Computed values

methyl-terminated amorphous SiO$_{2}$ with residual OH (2.8 Si-CH$_{3}$ and 1.4 OH per nm²), a model of SiOCH, reaction O-H* + PH2(tBu) → O-PH(tBu)* + H2 (PH2(tBu) = (tert-butyl)phosphine), 1.45 nm² of surface per supercell by rev-vdW-DF2//r2SCAN+rVV10 (remark: r2SCAN+rVV10 missed its lab check on barriers; one patch of a glass that a learned potential made; the slab may have a lower form) → activation barrier from the adsorbed state 2.72 eV, TS energy relative to separated reactants 2.09 eV